Calculated properties

When magnesium incorporated on the boron sublattice neighboring boron on the nitrogen site in h-boron nitride (at the measured lattice, charge 0, spin 1/2, about C1 symmetry, nucleus: N with 3 B at 1.41 to 1.46 Å, 2.67 Å from the atom with the most spin) is calculated with DD-PBE0 on HSE06 geometries, the a_iso(¹⁴N) is 0.90 MHz, the dipolar hyperfine coupling T of ¹⁴N (A∥ = A_iso + 2T) is 1.62 MHz, the ¹⁴N quadrupole coupling constant e²qQ/h is 0.52 MHz and the spin-up minus spin-down electron count in the atom's Voronoi cell is 0.029 electrons.
We ran rev-vdW-DF2 on cyclo[C(O)CCH2CH2CHCCH2CH2] adsorbed on Pt(111) and found that its net Bader charge of the adsorbate is -0.20 e, its adsorption-induced work function change at a coverage of one adsorbate per 1.29 nm² is -1.26 eV and its highest-frequency harmonic mode of the adsorbate is 3037 cm⁻¹.
When the reaction MoH2Cp2* → MoH2(cyclo[CCHCHCHCH])(Cp)* + H* on Mo(110) precovered with 1.7 (Cp) per nm² (1.75 nm² of surface per periodic cell) is calculated with rev-vdW-DF2 (remark: this method missed its lab check on clean surfaces' barriers; an adsorbate's ring lies on the surface, and has nearly left its metal), the reaction barrier measured from the adsorbed reactant is 0.95 eV.
When the etch step (*O)3Si(OCH3) + HCl(g) → (*O)3SiCl + CH3OH(g) (HCl replacing OCH3) on OCH₃-terminated α-cristobalite SiO₂(101) at 4.9 OCH₃ nm⁻² (computational cell spanning 1.63 nm² in the surface plane) is calculated with HSE06-D3(BJ)//r²SCAN+rVV10, the calculated gap between the highest occupied and lowest unoccupied levels of the thin slab before reaction, including surface states is 6.95 eV, the vacuum-aligned HOMO level of the starting slab is -7.59 eV, the pre-reaction lowest unoccupied energy level of the slab with respect to vacuum is -0.64 eV, the calculated electronic gap of the thin slab model at the TS geometry, counting surface states is 6.45 eV, the calculated HOMO–LUMO gap of the thin slab after the step (including surface states, any gaseous product removed) is 7.10 eV and the top of the slab's occupied states relative to vacuum at the end of the step, with any evolved gas removed is -7.72 eV.
When the etch step CH3F(g) → CH3 (on 2 Ni) + F (on 1 Si) (CH3F breaking its C-F bond) on adsorbate-free NiSi(010) (space group Pnma, shortest lattice parameter b) (simulation cell with a 1.13 nm² cross-section parallel to the surface) is calculated with rev-vdW-DF2//r²SCAN+rVV10 (remark: not checked against measurements; the surface is metastable, as it has a lower form), the ΔE_rxn for the same dissociation from isolated reactants to the lowest-energy product located (not necessarily the bonding shown in the equation) is -3.14 eV.
When a surface O atom (bonded to H and Zn, and to Al of the adsorbate; accepting an H bond from O; 0.1 Å above the adsorbate-free surface's top heavy atom) beside the adsorbed product of the step O-H* + AlMe3 → O-AlMe2* + CH4 on wurtzite ZnO(10-10) hydroxylated to 3.0 terminal and 3.0 bridging OH plus 3.0 adsorbed H₂O per nm² (adsorbed at an areal density of 0.75/nm²) is calculated with r²SCAN ΔSCF on r²SCAN+rVV10 geometries (remark: its lab check passed, but had no case like this; the product may have lower forms), the O 1s binding energy (referenced to the vacuum level of the adsorbate-free surface, calibrated to one measured line) is 537.17 eV, the ΔBE(O 1s) vs. the substrate peak is 2.22 eV, the initial-state contribution to the O 1s core-level shift relative to the substrate peak is 0.68 eV and the final-state relaxation term in BE(O 1s) − BE(substrate O 1s) is 1.54 eV.
When cadmium diffusion via vacancies in nickel monoaluminide in Pm-3m, no. 221 (on the Al sublattice, in a pair with one Al vacancy) is calculated with r2SCAN (remark: in the lowest pair an atom of Ni has filled the Al vacancy and left its own site empty), the Bader charge of Cd in the lowest-energy configuration is -0.07 e, the local magnetic moment on Cd in the most stable configuration is 0 μ_B, the ground-state relaxation volume is -0.9 Å^3, the nearest cadmium-nickel separation in the lowest-energy state is 2.58 Å and the nearest cadmium-aluminum separation in the lowest-energy state is 2.78 Å.
We ran TASK on an O vacancy near the interface of HfO2/SiO2 on Si(001) (0.9 Å into the amorphous HfO2 from interface 3, the second interface of SiO2 with HfO2, at a site bonded to 2 Hf + 1 Si) (remark: one site in one model; one charge is only metastable; the same calculation in HSE06 missed its lab check) and found that its energy of the +1/0 charge transition level above the valence-band maximum of silicon is -0.43 eV.
We ran r²SCAN+rVV10 on an m-Hf₀.₅Zr₀.₅O₂ (110) slab in vacuum (P21/c, 8 cation layers) (Hf/Zr in alternate layers, double-sided adsorption, 1 HCl per side, cell area 38 Å²) (remark: not checked against measurements; sensitive to the arrangement of H) and found that its out-of-plane distance between metal-ion layers 1 and 2, numbered from the termination with the higher vacuum level is 1.371 Å, its out-of-plane distance between metal-ion layers 2 and 3, numbered from the termination with the higher vacuum level is 2.193 Å, its out-of-plane distance between metal-ion layers 3 and 4, numbered from the termination with the higher vacuum level is 1.476 Å, its out-of-plane distance between metal-ion layers 4 and 5, numbered from the termination with the higher vacuum level is 2.141 Å, its out-of-plane distance between metal-ion layers 5 and 6, numbered from the termination with the higher vacuum level is 1.481 Å and its out-of-plane distance between metal-ion layers 6 and 7, numbered from the termination with the higher vacuum level is 2.178 Å.
When Si–C scission (cluster: Si(OH)₃-CH₃, model for: low-k OSG, etchant: aq. HF₂⁻) (4 extra explicit H2O, [etchant] = 1 M, associative pathway) is calculated with ωB97M-V/C-PCM//B3LYP-D4 (remark: this method missed its lab check; the change with temperature is unreliable), the log10 of the Eyring rate constant per bond (s⁻¹) at 80 °C and 1 M etchant is -11.3.
We ran harmonic transition-state theory on RPBE//rev-vdW-DF2 on AlH(CH₃)₂* → Al(CH₃)₂* + H* on I-precovered, Al-terminated Al₃Ti(110) (6.4 I/nm²) (1.4 nm² of surface per periodic cell) (remark: the layer has a lower arrangement that the search missed; the barrier may be far too high, as the path may not begin at the reactant's lowest pose; counts from the reactant's rearranged layer; the top may be too high, as its layer is in a higher form than the reactant's; any barrier to entering the layer is left out) and found that its decadic logarithm of the reactive sticking coefficient at 300 °C in the absence of blocking by the layer is -10.9.
When a monovacancy neighboring substitutional magnesium in carbon in Fd-3m, no. 227 (charge +1, spin 3/2, about C2h symmetry, nucleus: C with 4 C at 1.49 to 1.55 Å, 1.49 Å from the atom with the most spin, mean of 2 alike) is calculated with HSE06 (remark: a state with opposed spins is lower; the ground state is unsure), the smallest-magnitude principal value of the ¹³C hyperfine tensor is -4.91 MHz, the ¹³C hyperfine tensor eigenvalue with the second-largest absolute value is -6.30 MHz, the largest-magnitude principal value of the ¹³C hyperfine tensor is -6.84 MHz and the core spin-polarisation contribution to the ¹³C Fermi contact term is 0.55 MHz.
We ran r²SCAN+rVV10 on a gain peak (mostly the O-H stretch of weakly hydrogen-bonded OH bonded to Ga) in the infrared difference spectrum (after less before, reacting groups only, field normal to the surface, 20 cm-1 line width) of the step O-H* + SiMe3(NMe2) → O-SiMe3* + HNMe2 on GaAs(110) with OH and H coadsorbed one per site on all first-layer Ga and As atoms respectively (cell covering 1.4 square nanometres) (remark: the product may have lower forms) and found that its harmonic frequency ω is 3769 cm⁻¹.
We ran PBEsol ΔSCF on r²SCAN+rVV10 geometries on a C atom (in C2H8NSi; bonded to 3 H and N; one of 2 alike) of reacted SiH3(NMe2) (split into C2H8NSi (on Al and N) and H (on Al)) on clean AlN(10-10) slab (adsorbed at an areal density of 1.08/nm²) (remark: not checked against measurements; other products may be lower) and found that its core-level C 1s binding-energy shift (relative to C bonded to 3 H and N in gaseous SiH3(NMe2)) is -0.35 eV.
We ran r²SCAN+rVV10 on the reaction AlMe2* → AlMe* + Me* (further dissociation; following AlMe3 → AlMe2* + Me*; the grafted Al is bonded to three N and one Si of the surface) on bare β-Si3N4(0001) (1.50 nm² cell) (remark: a ligand had already left the adsorbed group, unlike in the equation; the starting fragment isn't quite the equation's) and found that its ZPE correction to the activation barrier is -0.03 eV and its zero-point correction to the reaction energy is 0.03 eV.
When the band of the antisymmetric N-C stretch of CH3 bonded to N (one mode per cell) at the reacting site after the step SiMe3(NMe2) → SiMe3* + NMe2* on adsorbate-free Si(100) with tilted dimers in a p(2×2) arrangement (cell covering 1.2 square nanometres) is calculated with r²SCAN+rVV10 (remark: not checked against measurements; the product may have lower forms), the per-cell infrared absorption intensity for light polarized normal to the surface is 1.5 km/mol.
We ran RPBE//rev-vdW-DF2 on the reaction Ti(CH3)2Cp2(g) + SiH3CH3(g) → TiSi(s) + 16/7 CpH(g) + H2(g) + 11/7 CH4(g) (remark: this method missed its lab check, putting depositions too far uphill) and found that its electronic energy of reaction is -0.28 eV, its ΔG_rxn (200 °C, each gas at 1 bar) is -2.11 eV, its ΔG_rxn (300 °C, each gas at 1 bar) is -2.48 eV and its ΔG_rxn (400 °C, each gas at 1 bar) is -2.83 eV.
We ran r2SCAN on a metal with a share of the trapped electrons at interstitial H (charge -1; with two electrons trapped on metals) in amorphous In-Ga oxide (In:Ga = 1:2) (remark: such values missed their lab check, which had only other elements; a learned potential made the glass; some sites may ionize in a larger cell; some sites aren't minima in HSE06; most sites include a lasting rearrangement of the glass; most sites are probably less stable than at charge +1) and found that its absolute value of C_Q(¹¹⁵In), averaged over 40 In-occupied sites is 297 MHz, its lower end of the range of ¹¹⁵In C_Q magnitudes at 40 indium sites is 99 MHz, its upper end of the range of ¹¹⁵In C_Q magnitudes at 40 indium sites is 476 MHz, its variability (1 SD) in the magnitude of the ¹¹⁵In QCC (C_Q) across 40 In-occupied sites is 88 MHz, its site-averaged magnitude of C_Q for ¹¹⁵In coordinated to 3 O (6 sites) is 353 MHz and its site-averaged magnitude of C_Q for ¹¹⁵In coordinated to 4 O (22 sites) is 304 MHz.
When hafnium incorporated on the zirconium sublattice neighboring carbon incorporated on the oxygen sublattice in monoclinic zirconium dioxide in P2₁/c, no. 14 (charge +3, spin 1/2, on the O site with 3 Zr at a mean 2.09 Å, about C1 symmetry, nucleus: Zr with 6 O at 2.06 to 2.21 Å and 1 C at 2.33 Å, 2.33 Å from the atom with the most spin) is calculated with HSE06, the f-projected spin magnetization within the atom's PAW sphere is 0.002 electrons.
We ran optB86b-vdW on r²SCAN geometries on gallium impurity atoms dissolved in trinickel silicide in Pm-3m, no. 221 (rich limits from the elemental reference phases or the onset of spontaneous vacancy formation, neglecting secondary compound phases) (remark: the same calculation in r2SCAN missed its lab check; this route is in doubt) and found that its equilibrium activation energy for diffusion by the Ni vacancy mechanism, relative to its most stable site (Ni-rich limit) is 3.73 eV and its equilibrium activation energy Q for diffusion via Ni vacancies in the Si-rich limit, measured from its lowest-energy site is 1.71 eV.
We ran r2SCAN on an O atom (bonded to 1 In and 3 Zn; 3.08 Å from the defect) at an O vacancy with one H 3.6 Å away (charge -1; as H on metal; the missing O was bonded to 4 Zn; the metals nearest to the vacant site are Zn at 1.6 Å, In at 1.6 Å, Zn at 1.9 Å, Zn at 3.3 Å and Zn at 3.5 Å) in amorphous In-Ga-Zn oxide (In:Ga:Zn = 1:3:6) (remark: such values missed their lab check; a learned potential made the glass; metals trap two of the electrons, and in HSE06 such forms are almost never as stable as charge +1; the sign means little, as η is near 1) and found that its ¹⁷O quadrupole coupling constant (C_Q) is 1.24 MHz and its asymmetry ηQ of the quadrupole coupling tensor is 0.99.
When an In atom (bonded to 5 O; to 6 O without the defect; 2.34 Å from the defect) at an O vacancy (charge +2; the missing O was bonded to 4 In; nearest metals In at 2.3 Å, In at 2.5 Å, In at 2.5 Å, In at 2.7 Å and In at 3.7 Å) in am-In₂O₃ is calculated with r2SCAN (remark: not checked against measurements; a learned potential made the glass; without the cell's charged background, about 0.2 eV higher per unit of positive charge; with the core hole its sign may differ), the initial-state In 1s core-level shift (CLS) from the mean In binding energy in the defect-free film is 0.03 eV and the initial-state chemical shift of the In 1s XPS binding energy from the same atom's defect-free value is -0.09 eV.
When the transition state of the gas-phase ligand exchange NbH3Cp2 + AlCl3 → NbH3CpCl + AlCpCl2 (S = 0 pathway, step 2 of 2) is calculated with ωB97X-D3(BJ), the imag. freq. (abs. value) is 88 cm⁻¹, the length of the extra niobium-chlorine bond connecting the two reaction partners is 2.63 Å, the Mayer bond order of the extra niobium–chlorine bond connecting the two reactant fragments is 0.44 and the q_Hirshfeld (first reactant fragment) is 0.08 e.
We ran ωB97X-D3(BJ) on gaseous RhH(C2H4)2(GeH3)(acac) (acac: acetylacetonate) (remark: a species has a lower, rearranged form) and found that its total dipole moment is 2.92 D.
We ran PBEsol on rock salt Zn0.67Mg0.33O with Se on 2.08% of the anion sites (stress-free, one quasi-random Zn32Mg16O47Se cell) (remark: the same calculation in HSE06 missed its lab check) and found that its calculated band gap (counting any defect levels) is 1.31 eV.
We ran binary-encounter-Bethe (BEB) theory on G0W0 levels//ωB97X-D3(BJ) on gaseous RhCl(CO) (name: carbonylchlororhodium) (remark: not checked against measurements; a ground state's spin is unsure) and found that its total electron ionization cross section at 10 eV is 0.0323 Å², its total electron ionization cross section at 12 eV is 0.727 Å², its total electron ionization cross section at 15 eV is 2.44 Å², its total electron ionization cross section at 20 eV is 5.01 Å², its total electron ionization cross section at 30 eV is 8.70 Å² and its total electron ionization cross section at 50 eV is 11.7 Å².
When an O atom (bonded to 1 In and 3 Zn; 2.73 Å from the defect) at two interstitial H from a split H2 (charge 0; as one H on metal and a hydroxyl; the metals nearest to either H are Zn at 1.7 Å, Zn at 1.8 Å, In at 2.7 Å, Zn at 2.7 Å and Zn at 2.7 Å) in a-In–Ga–Zn–O with cation ratio In:Ga:Zn = 5:1:6 is calculated with HSE06 on r²SCAN geometries (remark: such values missed their lab check; a learned potential made the glass), the ¹⁷O quadrupole coupling constant (C_Q) is -2.68 MHz.
When rock salt ZnO with Li on 16.7% of the cation sites and In on 16.7% of the cation sites (stress-free, one quasi-random Zn32Li8In8O48 cell) is calculated with PBEsol (remark: not checked against measurements), the a-axis lattice parameter is 4.315 Å.
We ran HSE06 on r²SCAN geometries on an O atom (bonded to 4 Zn; 3.42 Å from the defect) at interstitial H (charge -1; as a hydroxyl; nearest metals Zn at 2.5 Å, Zn at 2.5 Å, Zn at 2.5 Å, Zn at 2.8 Å and Ga at 3.2 Å) in a-In–Ga–Zn–O with cation ratio In:Ga:Zn = 1:1:4 (remark: such values missed their lab check; a learned potential made the glass; it may ionize in a larger cell; metals trap two of the electrons, and in HSE06 such forms are almost never as stable as charge +1; the sign means little, as η is near 1) and found that its ¹⁷O quadrupole coupling constant (C_Q) is 2.54 MHz.
When H_i near the a-HfO₂/a-SiO₂ interface (host a-HfO₂, depth from interface 1: 0.8 Å, bonded neighbors: 1 O at q = +1, 2 Hf at q = -1) is calculated with HSE06 (remark: one site in one model; shallow levels aren't counted), the equilibrium charge state for EF = E_VBM of a-HfO₂ is 1 e and the stable charge state at the CBM of amorphous HfO₂ is -1 e.
When Pt on Al's site in α-Al2O3 in R-3c (charge -1, spin 1, about C3 symmetry, nucleus: O with 3 Al at 1.81 to 1.95 Å and 1 Pt at 2.22 Å, 2.22 Å from the atom with the most spin, mean of 3 alike) is calculated with r²SCAN on HSE06 geometries (remark: in a test radical the isotropic part was over 25% off the all-electron value), the a_iso(¹⁷O) is -42.1 MHz and the A_dip(¹⁷O) (A∥ = A_iso + 2A_dip) is -9.47 MHz.
When a shorted capacitor of wurtzite Al0.67Sc0.33N (0001) between Mo(110) electrodes (8 cation planes thick, ordered alloy with zigzag chains of the rarer cation, bcc Mo strained to fit the film, single domain, with Ga in place of all the outermost cations at its top interface, polarized toward the top interface) is calculated with PBEsol on r²SCAN+rVV10 geometries (remark: not checked against measurements), the ΔΦBn (top interface, vs. stoichiometric interface) is 0.54 eV.